{"formula": "Li2Ti3CuBi3", "sg": "P63/mcm", "xc": "a learned potential, at 300 K with vibrations, on a structure that the potential relaxed and DFT didn't", "volume at 300 K with vibrations by a learned potential [Å³ per atom]": 19.44}
{"formula": "monoclinic CsSbN2", "sg": "#15", "xc": "r2SCAN meta-GGA", "density [g/cm³]": 4.34, "energy above competing phases [meV/atom]": 615, "cohesive energy [eV/atom]": 2.90}
{"formula": "Li5I2Br3", "sg": "I4/mmm", "xc": "r2SCAN+D4", "lowest optical vibration [cm⁻¹]": 40, "highest vibration at Γ, with the longitudinal shift [cm⁻¹]": 365, "total width of the hyperbolic ranges [cm⁻¹]": 254, "lowest polar vibration [cm⁻¹]": 44}
{"formula": "tetragonal Be(N3)2 (beryllium azide)", "sg": "#84", "xc": "r2SCAN+rVV10", "static dielectric constant": 3.8}